1. Pd8La3Sb4 (Fm-3m, No. 225): r²SCAN formation enthalpy -0.9 eV/atom